Computed values

According to r2SCAN+rVV10, DBTTF (C14H8S4) in Cc has a ΔEf of 0.10 eV atom⁻¹.

According to r²SCAN, V3Ru7 in Immm has a ΔEf of -0.12 eV atom⁻¹.

According to r²SCAN, Tm3Cu4Sn4 in Immm has a ΔEf of -0.53 eV atom⁻¹.

Experiment gives Rb2WBr6 (Fm-3m) a formation enthalpy of -1106 kJ/mol (single crystal, 298 K). According to r2SCAN+U+rVV10, Rb2WBr6 in C2/m has a ΔEf of -1.29 eV atom⁻¹.

At the r²SCAN level, Li3MnZr2Se6 in C2/m shows a ΔEf of -1.43 eV atom⁻¹.

According to r²SCAN, D03 Ta3W has a ΔEf of -0.04 eV atom⁻¹.

At the r2SCAN+rVV10 level, C12H7LaN2O7 in Cc shows a ΔEf of -0.75 eV atom⁻¹.

At the r²SCAN level, BaSr8Ca4 in I4/m shows a ΔEf of 0.01 eV atom⁻¹.

According to r²SCAN, Li2Pd5Sn in I4/mmm has a ΔEf of -0.47 eV atom⁻¹.

At the r²SCAN level, Ag5Au3S4 in P1 shows a ΔEf of -0.11 eV atom⁻¹.

According to r2SCAN+U+rVV10, Hg3MoF6 in C2/m has a ΔEf of -1.89 eV atom⁻¹.

At the r²SCAN level, CaFeCoAs2 in I-4m2 shows a ΔEf of -0.56 eV atom⁻¹.

At the r2SCAN+rVV10 level, KHgI in P4/nmm shows a ΔEf of -1.03 eV atom⁻¹.

According to r²SCAN, Sr4CaCr2O6S2 in P-4m2 has a ΔEf of -2.65 eV atom⁻¹.

At the r²SCAN level, Pd15InSn4 in P4/mmm shows a ΔEf of -0.49 eV atom⁻¹.

According to r²SCAN, ScRh4PdGa2 in P4/mmm has a ΔEf of -0.67 eV atom⁻¹.

According to r²SCAN, strontium plutonate (SrPuO3) in Pnma has a ΔEf of -3.34 eV atom⁻¹.

At the r²SCAN level, LaCu2Ga2 in P4/nmm shows a ΔEf of -0.48 eV atom⁻¹.

At the r²SCAN level, Ag3In(IO3)6 in P-1 shows a ΔEf of -0.45 eV atom⁻¹.

According to r2SCAN+U, SrCu(CO3)2 in P-1 has a ΔEf of -1.89 eV atom⁻¹.

According to r2SCAN+rVV10, zinc phosphorus trisulfide (Zn2P2S6) in P-1 has a ΔEf of -0.53 eV atom⁻¹.

According to r²SCAN, Ca2CdN2 in I4/mmm has a ΔEf of -0.68 eV atom⁻¹.

According to r2SCAN+rVV10, BaSrBr4 in R-3m has a ΔEf of -2.46 eV atom⁻¹.

According to r2SCAN+rVV10, KTl2SeF in P21/m has a ΔEf of -1.35 eV atom⁻¹.